| Compound | Case | Method | Remark | Lower limit of log10 r_uptake(Mo(110)) − log10 r_uptake(Si3N4) at 250 °C | Lower limit of log10 r_uptake(Mo(110)) − log10 r_uptake(Si3N4) at 400 °C | Lower limit of log10 r_uptake(Mo(110)) − log10 r_uptake(Si3N4) at 550 °C | Upper bound of log_10(r_Mo(110)/r_Si3N4), r = uptake rate, at 250 °C | Upper bound of log_10(r_Mo(110)/r_Si3N4), r = uptake rate, at 400 °C | Upper bound of log_10(r_Mo(110)/r_Si3N4), r = uptake rate, at 550 °C |
|---|---|---|---|---|---|---|---|---|---|
| bare Mo(110) versus amorphous Si3N4 with 4.3 NH2 and 4.3 NH per nm² | initial uptake of MoOF4 after the inhibitor acetylacetone (enol) (100 Pa; a full layer wherever it stays), precursor at 10 Pa | transition-state theory on r2SCAN+rVV10 (no better than guessing on published processes) | this method missed its lab check on sticking probabilities; first steps on ideal surfaces, not a film's selectivity; one patch of a glass that a learned potential made; the limits are for a further step that takes 1 s or no time; the slab has a lower form; this approach missed its lab check on selectivity; uptake on Mo(110) is rough | -6.0 | -8.3 | -3.5 | 0.0 | -0.9 | 5.0 |